Simulation summary

Sn3Te4 in R-3m (temperature: 300) was studied in Boltzmann equation in r2SCAN+rVV10, where its mean phonon Γ/ω (r2SCAN, 300 K) equals 2.0 % and its coherence fraction κC/(κP + κC) at 300 K from r2SCAN BTE calculations equals 6.49 %.